ωB97X-D3(BJ) gives the product complex of the gas-phase ligand exchange Rh(Me-amd)(CO)2 + SiH2Cl2 → RhCl(CO)2 + SiH2ClN(C(CH3)(NCH3))(CH3) (singlet; Me-amd: N,N'-dimethylacetamidinate) a Rh-N distance (bond that the reaction breaks) of 2.10 Å, a Rh-N Mayer bond order (bond that the reaction breaks) of 0.37, a Si-Cl distance (bond that the reaction breaks) of 3.90 Å, a Si-Cl Mayer bond order (bond that the reaction breaks) of 0.00, a Rh-Cl distance (bond that the reaction forms) of 2.34 Å and a Rh-Cl Mayer bond order (bond that the reaction forms) of 0.78.